Calculated properties

Within ωB97M-V//ωB97X-D3(BJ), gaseous SnCl2(OH) (name: dichloro(hydroxo)tin) (remark: not checked against measurements) is found to have a vertical ionization energy of 9.48 eV, an adiabatic ionization energy (AIE) of 8.49 eV, an electron affinity at the fixed neutral geometry of 2.96 eV, an adiabatic electron affinity Eea of 3.82 eV and a vertical electron detachment energy of the anion of 4.44 eV.

A C atom (in C2H3O2; bonded to 2 O and C) of reacted acetic acid (split into C2H3O2 (on Hf) and H (on O)) on pristine (-111) facet of m-HfO2 (θ = 0.76 nm⁻²) was studied in r²SCAN ΔSCF on r²SCAN+rVV10 geometries (remark: not checked against measurements; other products may be lower; less sure, as electrons probably drifted into a level that the hole pulls down), where its C 1s BE shift (reference: C attached to C and 2 O in AcOH vapor) equals -1.27 eV and its relaxation contribution to the C 1s chemical shift, referenced to carbon bonded to 2 O and one C in the free AcOH molecule equals -2.01 eV.